sapphire (aluminum oxide), vacancy-assisted diffusion of substitutional yttrium on aluminum sites, path: the lowest for long-range travel, charge -3 by r2SCAN (remark: a rival form or path lies close; it may have changed its form; not checked against measurements) -> E_m at +2% biaxial (001) in-plane strain 2.311 eV
wurtzite beryllium oxide (P63mc), chlorine interstitial migration, path: the lowest for long-range travel, charge -1 by r2SCAN (remark: a rival form or path lies close; it may have changed its form; not checked against measurements) -> E_m at +2% biaxial (001) in-plane strain 1.977 eV
A-lanthana, tin interstitial migration, path: the lowest for long-range travel within one plane, charge +4 by r2SCAN (remark: a rival form or path lies close; it may have changed its form; not checked against measurements) -> E_m at +2% biaxial (001) in-plane strain 1.650 eV